Crystal & Space group & Case & Method & Remark & Result & expt. \\
\hline
Sr$_2$RuNbO$_6$ & P4/mmm & - & SevenNet-0 (machine-learned potential) & - & G$_H$ 62.88 GPa; Young's modulus E in the Hill approximation 166.5 GPa; stiffness matrix element C11 245.6 GPa; stiffness matrix element C12 139.6 GPa; stiffness matrix element C13 101.8 GPa; stiffness matrix element C33 245.1 GPa & - \\
Cd$_{10}$SSe$_8$Te & Cm & - & PET-MAD-S 1.6 (machine-learned potential) & - & G$_H$ 15.07 GPa; Young's modulus E in the Hill approximation 40.88 GPa; ν (Hill average) 0.356; polycrystalline P-wave velocity 3.510 km/s; polycrystalline transverse sound velocity 1.659 km/s; θ$_D$ from elastic constants 180.8 K & - \\
MnFe$_2$Pt$_4$Pd$_5$ & Pmmm & - & SevenNet-l3i5 (machine-learned potential) & - & G$_H$ 77.29 GPa; Young's modulus E in the Hill approximation 203.4 GPa; ν (Hill average) 0.316; polycrystalline P-wave velocity 4.572 km/s; polycrystalline transverse sound velocity 2.373 km/s; θ$_D$ from elastic constants 321.3 K & - \\
AuFeTe2 & Cm & - & SevenNet-0 (machine-learned potential) & doubtful & G$_H$ 9.08 GPa; Young's modulus E in the Hill approximation 25.38 GPa; ν (Hill average) 0.398; polycrystalline P-wave velocity 2.703 km/s; polycrystalline transverse sound velocity 1.111 km/s; θ$_D$ from elastic constants 122.3 K & - \\
TaNb$_3$P$_4$ & Cmmm & - & PET-OMat-S (machine-learned potential) & - & G$_H$ 75.05 GPa; Young's modulus E in the Hill approximation 197.6 GPa & - \\
ZrNiCu & P-62m & - & SevenNet-0 (machine-learned potential) & doubtful: it relaxed to a cell whose proportions differ from the given one's by over 8% & G$_H$ 27.11 GPa; Young's modulus E in the Hill approximation 76.56 GPa; stiffness matrix element C11 173.9 GPa; stiffness matrix element C12 121.7 GPa; stiffness matrix element C13 138.1 GPa; stiffness matrix element C33 167.7 GPa & - \\
Al$_4$PAs$_3$ & Pmm2 & - & r2SCAN meta-GGA & - & G$_H$ 46.87 GPa; Young's modulus E in the Hill approximation 117.6 GPa; ν (Hill average) 0.255; empirically predicted hardness H$_V$ 7.077 GPa; polycrystalline P-wave velocity 6.478 km/s & - \\
Sn$_3$Ge$_2$Pb & Imm2 & - & PET-OMat-S (machine-learned potential) & - & G$_H$ 19.46 GPa; Young's modulus E in the Hill approximation 49.76 GPa & - \\
Sn$_3$N$_4$ & P31c & - & MACE-MPA-0 (machine-learned potential) & - & G$_H$ 40.40 GPa; Young's modulus E in the Hill approximation 108.2 GPa; stiffness matrix element C11 166.2 GPa; stiffness matrix element C12 85.59 GPa; stiffness matrix element C13 81.78 GPa; stiffness matrix element C33 180.9 GPa & Sn3N4 (γ, spinel, Fd-3m): shear modulus 64 GPa (nanoindentation) \\
BaSeO4 & F-43m & on the lattice of BaSO4 & MACE-MPA-0 (machine-learned potential) & - & G$_H$ 29.65 GPa; Young's modulus E in the Hill approximation 78.69 GPa; stiffness matrix element C11 106.4 GPa; stiffness matrix element C12 60.60 GPa; stiffness matrix element C44 35.26 GPa & - \\
AlN & P-6m2 & - & rev-vdW-DF2 & - & G$_H$ 49.91 GPa; Young's modulus E in the Hill approximation 129.1 GPa; stiffness matrix element C11 405.6 GPa; stiffness matrix element C12 276.9 GPa; stiffness matrix element C13 32.25 GPa & AlN (P63mc): shear modulus 126 GPa (ceramic, hot-pressed); AlN (hexagonal, P63mc): Young's modulus 308 GPa (ceramic) \\
BAlNAs & Pmc21 & - & MACE-MPA-0 (machine-learned potential) & - & G$_H$ 37.02 GPa; Young's modulus E in the Hill approximation 98.19 GPa; ν (Hill average) 0.326; polycrystalline P-wave velocity 5.982 km/s; polycrystalline transverse sound velocity 3.038 km/s; θ$_D$ from elastic constants 429.8 K & - \\
Ga$_3$AlP$_4$ & P-4m2 & lattice parameters set to Ga$_3$AlAs$_4$ values & PET-MAD-S 1.6 (machine-learned potential) & - & G$_H$ 43.79 GPa; Young's modulus E in the Hill approximation 101.3 GPa; stiffness matrix element C11 113.2 GPa; stiffness matrix element C12 6.83 GPa; stiffness matrix element C13 27.39 GPa; stiffness matrix element C33 92.49 GPa & - \\
1T-HfSe2 & P-3m1 & - & PET-MAD-S 1.6+D3(BJ) (machine-learned potential) & - & G$_H$ 27.80 GPa; Young's modulus E in the Hill approximation 67.90 GPa; stiffness matrix element C11 116.7 GPa; stiffness matrix element C12 22.64 GPa; stiffness matrix element C13 11.10 GPa; stiffness matrix element C33 62.23 GPa & - \\
TaNb$_4$N$_5$ & Amm2 & - & MACE-MPA-0 (machine-learned potential) & - & G$_H$ 174.8 GPa; Young's modulus E in the Hill approximation 458.6 GPa; ν (Hill average) 0.312; polycrystalline P-wave velocity 8.212 km/s; polycrystalline transverse sound velocity 4.295 km/s; θ$_D$ from elastic constants 644.9 K & - \\
Ge$_4$Sn & I-4m2 & - & GFN1-xTB (tight binding) & - & G$_H$ 27.65 GPa; Young's modulus E in the Hill approximation 72.98 GPa; stiffness matrix element C11 104.2 GPa; stiffness matrix element C12 45.08 GPa; stiffness matrix element C13 53.34 GPa; stiffness matrix element C33 95.76 GPa & - \\
AlBP$_2$ & P-6m2 & - & PET-OMat-S+D3(BJ) (machine-learned potential) & - & G$_H$ 12.40 GPa; Young's modulus E in the Hill approximation 34.26 GPa; stiffness matrix element C11 209.7 GPa; stiffness matrix element C12 164.0 GPa; stiffness matrix element C13 8.60 GPa; stiffness matrix element C33 9.05 GPa & - \\
CdZnSe$_2$ & P-4m2 & - & Stillinger-Weber (force field) & - & G$_H$ 29.46 GPa; Young's modulus E in the Hill approximation 75.85 GPa; stiffness matrix element C11 110.4 GPa; stiffness matrix element C12 31.61 GPa; stiffness matrix element C13 40.90 GPa; stiffness matrix element C33 87.86 GPa & - \\
FeNiO$_2$ & Fd-3m & - & PET-OMat-S (machine-learned potential) & not the ground state & G$_H$ 35.43 GPa; Young's modulus E in the Hill approximation 99.10 GPa; ω$_{max}$(Γ) of the simulation cell 498.9 1/cm; ΔE vs. R-3m order 0.486 meV atom⁻¹; ν (Hill average) 0.398; polycrystalline P-wave velocity 5.874 km/s & - \\
RhNiAl$_2$ & P4/mmm & - & SevenNet-0 (machine-learned potential) & - & G$_H$ 34.47 GPa; Young's modulus E in the Hill approximation 97.14 GPa; stiffness matrix element C11 195.0 GPa; stiffness matrix element C12 171.8 GPa; stiffness matrix element C13 162.1 GPa; stiffness matrix element C33 219.5 GPa & - \\
Pd$_3$Ag$_3$Sn$_2$ & Pmm2 & - & MACE-MPA-0 (machine-learned potential) & - & G$_H$ 21.14 GPa; Young's modulus E in the Hill approximation 58.98 GPa; ν (Hill average) 0.395; polycrystalline P-wave velocity 3.447 km/s; polycrystalline transverse sound velocity 1.435 km/s; θ$_D$ from elastic constants 185.1 K & - \\
h-WO$_3$ & P6/mmm & - & BLYP & - & G$_H$ 108.6 GPa; Young's modulus E in the Hill approximation 268.9 GPa; stiffness matrix element C11 362.5 GPa; stiffness matrix element C12 81.75 GPa; stiffness matrix element C13 32.16 GPa & - \\
hexagonal WN & P-6m2 & - & PET-OMAD-S (machine-learned potential) & - & G$_H$ 119.2 GPa; Young's modulus E in the Hill approximation 322.1 GPa; stiffness matrix element C11 556.5 GPa; stiffness matrix element C12 212.5 GPa; stiffness matrix element C13 287.2 GPa; stiffness matrix element C33 573.3 GPa & WN (phase not stated): Young's modulus 390 GPa (single crystal) \\
Co3Pd & C2/m & - & MACE-MPA-0 (machine-learned potential) & - & G$_H$ 93.07 GPa; Young's modulus E in the Hill approximation 238.1 GPa; ν (Hill average) 0.279; polycrystalline P-wave velocity 5.625 km/s; polycrystalline transverse sound velocity 3.114 km/s; θ$_D$ from elastic constants 448.1 K & - \\